DFT-r2SCAN predicts that hexagonal AlCuTb [P-62m] has a ΔHf of -0.5 eV per atom.
Boltzmann equation in the hybrid HSE06 predicts that monoclinic Mg2B2O5 [P21/c] has a wave-like tunneling fraction of κL at 300 K from the Boltzmann transport equation with HSE06 of 9.33 %, a κL anisotropy (max/min) at 300 K from the HSE06 phonon BTE of 1.51, a lowest principal lattice thermal conductivity (LTC) at 300 K from an HSE06 phonon BTE calculation of 5.89 W/m·K, a mode-averaged relative phonon linewidth ⟨Γ/ω⟩ (HSE06 + BTE, 300 K) of 1.45 % and an average lattice thermal conductivity at 300 K (HSE06) of 7.57 W/m·K.
DFT-HSE06 predicts that In2GeS [I-42d] has a mean atomic volume of 28 Å^3/atom.
DFT-r2SCAN predicts that triclinic Re2V13 [P-1] has a ΔHf of -0.2 eV per atom.